Calculated properties

compound, space group, theory, result
Mg2Si2As3P, No. 5, r²SCAN, mean on-site interatomic force constant (IFC) for Mg 95 N/m; mean on-site interatomic force constant (IFC) for Si 216 N/m; mean on-site interatomic force constant (IFC) for As 167 N/m; mean on-site interatomic force constant (IFC) for P 180 N/m
Cu4NiSi2S7, P1, r²SCAN, mean on-site interatomic force constant (IFC) for Cu 71 N/m; mean on-site interatomic force constant (IFC) for Ni 118 N/m; mean on-site interatomic force constant (IFC) for Si 265 N/m; mean on-site interatomic force constant (IFC) for S 179 N/m
pyrochlore Ru2Gd2O7, -, r²SCAN, mean on-site interatomic force constant (IFC) for Gd 195 N/m; mean on-site interatomic force constant (IFC) for Ru 429 N/m; mean on-site interatomic force constant (IFC) for O 193 N/m
Ba3Er4O9, R32, r²SCAN, mean on-site interatomic force constant (IFC) for Ba 91 N/m; mean on-site interatomic force constant (IFC) for Er 278 N/m; mean on-site interatomic force constant (IFC) for O 141 N/m